DFT results

r2SCAN meta-GGA gives ZrMnFe [Amm2] a magnetization M of 1.0 μB/atom.